DFT results

Ga5P3Se3 (Pmm2, No. 25), P_Ga center, 1a site at (0, 0, 0) | r2SCAN with HSE06 band edges (remark: further charges may be stable) | zero-phonon line energy E_ZPL for capture of a hole by the defect with charge -1: 1.15 eV | structural relaxation energy after a defect of charge -1 captures a hole: 0.36 eV | avg. phonon energy (h⁺ capture at q = -1): 26 meV | lower bound to the Huang-Rhys S factor for hole capture at a centre in charge state -1: 13.6 | classical nonradiative hole-trapping barrier (defect charge -1 before capture): 0.43 eV | peak emission energy Eem for hole capture at charge -1 (if radiative): 0.79 eV
4H-tin(IV) sulfide, H_i center | HSE (remark: further charges may be stable) | (+/0) charge transition level above the VBM: 2.11 eV | (+/0) charge transition level below the CBM: 0.04 eV
BiTa7O19 (P-6c2, No. 188), Ti_Ta center, 12l site at (0.03, 0.33, 0.16), under the defect's most favorable growth conditions | r2SCAN with HSE06 band edges | formation energy E_f of the defect with charge +3 for a Fermi level at the top of the valence band: -0.32 eV | formation energy E_f of the defect with charge +2 for a Fermi level at the top of the valence band: 0.16 eV | formation energy E_f of the defect with charge 0 for a Fermi level at the top of the valence band: 1.76 eV | formation energy E_f of the defect with charge -1 for a Fermi level at the top of the valence band: 2.67 eV | formation energy E_f of the defect with charge -2 for a Fermi level at the top of the valence band: 7.12 eV
MnPt2Cu (P4/mmm, No. 123), (1 0 0) surface, terminated by MnPt over PtCu | r²SCAN | work function Φ: 4.7 eV
Co1.5Ru0.5MnSn (Fm-3m, No. 225), disordered solid solution | r²SCAN | average first-neighbour Co–Mn interatomic distance: 2.60 Å | average first-neighbour Co–Sn interatomic distance: 2.60 Å | average first-neighbour Ru–Mn interatomic distance: 2.65 Å | average first-neighbour Ru–Sn interatomic distance: 2.66 Å
vacancy-ordered double perovskite cesium hexaiodotellurate, V_I center | r2SCAN+rVV10 with HSE06 band edges | (+/0) charge transition level above the VBM: 0.86 eV | (+/0) charge transition level below the CBM: 0.92 eV | (0/-) charge transition level above the VBM: 1.54 eV | (0/-) charge transition level below the CBM: 0.23 eV
TbAgAs2 (Pnma, No. 62), (0 0 1) surface, terminated by As over TbAgAs | r²SCAN | isotropic surface stress f (tensile positive): 0.4 N/m
PdS2O7 (palladium(II) disulfate) (P21/c, No. 14), V_O (q = 0) center, 4e (0.25, 0.75, 0.71), O-rich environment | r²SCAN | formation energy before relaxation: 2.68 eV | change in total magnetization: 0.0 μ_B